With PBEsol, we obtain for BrEuO [No. 129] a lattice constant a of 3.878 Å, a cell parameter along the c axis of 8.113 Å, a theoretical density of 6.745 g cm⁻³, a mean NN distance of 2.570 Å and a smallest interatomic separation of 2.273 Å. Experiment gives it a = 3.924 Å (PbFCl type) and a density of 6.67 g/cm³. Calculations on NaAg2AsO4 [I-42m] with HISS yield an effective mass of electrons of 0.40 mₑ.